C16H20CoN14 [P-1] | r²SCAN+rVV10 | effective density of states for holes at T = 300 K: 9.6e+20 cm^-3 | spacing between the uppermost valence band and the next one of like spin: 0.13 eV | splitting between the highest spin-up and highest spin-down valence states: 0.05 eV
rhombohedral NpY3Cs4Te8 [R-3m] | r²SCAN+rVV10 shifted to the HSE06 gap | ordinary refractive index at 589 nm: 2.83 | RI at 589 nm (along c): 2.56
tetragonal Ni4SrGeP2 [P4/mmm] | r2SCAN | Bader partial charge averaged over Sr sites: 1.44 e | Bader partial charge averaged over Ni sites: 0.03 e | Bader partial charge averaged over Ge sites: 0.08 e | Bader partial charge averaged over P sites: -0.83 e
tetragonal GaNb5P2 [I4/mcm] | r2SCAN | Bader partial charge averaged over Nb sites: 0.82 e | Bader partial charge averaged over Ga sites: -1.13 e | Bader partial charge averaged over P sites: -1.48 e
cubic Al16Ru7Sc6 [Fm-3m] | r2SCAN | 3d orbital population per Sc atom (occupied states): 1.8 | mean energy of the filled scandium 3d states measured from the Fermi level: -1.75 eV | 4d orbital population per Ru atom (occupied states): 7.7 | mean energy of the filled ruthenium 4d states measured from the Fermi level: -2.39 eV | 3p orbital population per Al atom (occupied states): 2.2 | mean energy of the filled aluminum 3p states measured from the Fermi level: -3.45 eV
orthorhombic Y8Si11 [Imm2] | r2SCAN | reflectance trough wavelength: 420 nm | reflectance at the dip: 44 %
monoclinic CeTl2NaBr6 [P21/c] | r²SCAN+U | shortest Ce–Br distance: 2.91 Å | shortest Na–Br distance: 2.94 Å | shortest Tl–Br distance: 3.30 Å
tetragonal Al2NbZr2 [P4/mbm] | r2SCAN | Bader partial charge averaged over Zr sites: 1.12 e | Bader partial charge averaged over Nb sites: -0.09 e | Bader partial charge averaged over Al sites: -1.08 e